Calculated properties

r²SCAN run on Hf3WO8 (P2), neutral Hf vacancy (site 1 of 3), 24-atom cell finished: mean radial displacement of the defect's first coordination shell (positive outward) = 0.154 Å, maximum atomic displacement in the host lattice = 0.240 Å
PBEsol+DMFT run on HfNb2Sn (P21/m), (100) surface, 4.2 Å film finished: maximum dynamically screened moment of a d shell in the paramagnetic state = 0.173 Bohr magnetons, max. d-shell μ_inst = 1.787 Bohr magnetons, ratio of the quasiparticle effective mass to the band mass = 1.077
SOGGA run on Fe4Ni (R-3m), (0001)-oriented surface, 10.0 Å thick film finished: mean density of states in a window of roughly ±0.2 eV centred on E_F = 1.310 states/eV per atom, near-E_F spin polarization = -73.42 %, highest spin moment of any atom = 2.694 Bohr magnetons
HSE run on MgRu2Sn2 (P4/mbm) finished: mean density of states in a window of roughly ±0.4 eV centred on E_F = 0.309 states/eV per atom
HSE run on Cs2TlCl5 (I4mm), (100)-oriented surface, 19.3 Å thick film finished: VBM depth below vacuum = 7.99 eV
HSE run on ScPd7P2 (I4/mmm), Pt on the Pd site (Pt_Pd) (10-fold site), 1-in-35 replacement finished: mean density of states in a window of roughly ±0.4 eV centred on E_F = 0.288 states/eV per atom
r²SCAN run on SrMoW5S8 (P1) (remark: doubtful: the cells may differ in a second way, such as a distortion that only some of them made, so their differences needn't come from the stated change) finished: mean density of states in a window of roughly ±0.4 eV centred on E_F = 0.391 states/eV per atom, mixing energy relative to SrMo6S8 and SrW6S8 in the R-3 structure = -7.550 meV atom⁻¹
HSE run on Ti3Nb3Ir2 (R32), neutral Ir antisite on the Ti site (Ir_Ti), simulation box of 32 atoms finished: mean density of states in a window of roughly ±0.4 eV centred on E_F = 0.569 states/eV per atom
MS-PBEl run on Ti5Rh (P4/mmm), W substituting for Ti (next to 1 Rh and 12 Ti), 1 in 20 finished: mean density of states in a window of roughly ±0.4 eV centred on E_F = 1.254 states/eV per atom
MS0 run on Cs2Li2TiO4 (P-1), As substituting for O (site 2 of 4), 1 in 16 finished: net spin magnetization integrated over the cell = 0.999 Bohr magnetons, highest spin moment of any atom = 0.354 Bohr magnetons
PBEsol+D3 run on ordered Mg0.25Hg0.125Zn0.625S (P3m1), P on the S site (P_S) (site 3 of 8), 1-in-24 replacement (remark: doubtful) finished: net spin magnetization integrated over the cell = 0.221 Bohr magnetons, highest spin moment of any atom = 0.087 Bohr magnetons
r²SCAN run on ordered BaCaZn0.25Cd0.75 (Cm) finished: ρ = 3.671 g/cm^3, nearest-neighbor distance averaged over all atoms = 3.197 Å, cell parameter a = 8.870 Å, cell length b = 9.478 Å, cell parameter along the c axis = 12.17 Å, angle between the a and c axes of the conventional cell = 100.5 °
r2SCAN+SOC run on SrAg4 (I4/mmm), (100)-oriented surface, 8.6 Å thick film finished: calculated bandgap energy = 0.00 eV
HSE run on Cs2PdH4 (P42/mnm) finished: calculated bandgap energy = 4.19 eV
r²SCAN run on Zr4PtAg (P4/mmm) finished: cell parameter a = 3.338 Å, cell parameter along the c axis = 11.14 Å
BLYP run on ZnMn2SnO6 (R3), neutral Mn-site vacancy (V_Mn) (site 1 of 2), simulation box of 40 atoms finished: net spin magnetization integrated over the cell = 25 Bohr magnetons, highest spin moment of any atom = 3.951 Bohr magnetons
vdW-DF-cx run on ordered LaP0.8Sb0.2 (C2/m), (100)-oriented surface, 18.6 Å thick film (remark: doubtful: it includes the strain energy of another functional's geometry) finished: specific surface energy = 1.57 J/m^2
rVV10 run on Mo2SSe2Te (C2/m) finished: K_0 = 47 GPa
r²SCAN run on LaY3Hf3 (Amm2) finished: formation enthalpy = 0.16 eV per atom
r2SCAN+SOC run on SrScIn (P4/nmm), (100)-oriented surface, 4.9 Å thick film finished: VBM depth below vacuum = 2.49 eV
BEEF-vdW run on La2AgAs2S (C2/m) finished: calculated bandgap energy = 0.54 eV
HSE run on Sc2Ni6Si, (100) film, about 8 Å thick (on the ordered crystal's own axes), with Pt for the outermost Ni finished: work function Φ = 4.50 eV
PET-MAD-S 1.6 (machine-learned potential) run on Zn2GePbAs4 (Fmm2) finished: volume = 24.5 A^3/atom
AM05 run on corundum-type V2O3 (R-3c) finished: net magnetization = 0.49 μ_B/atom